| crystal | space group | system | theory | interatomic separation r(Nb-As) for the 4 As atoms closest to Nb [angstrom] |
|---|---|---|---|---|
| zinc-blende InAs | F-43m | Nb on In's site, charge +1, 1 unpaired electron | DFT-r2SCAN | 2.53 |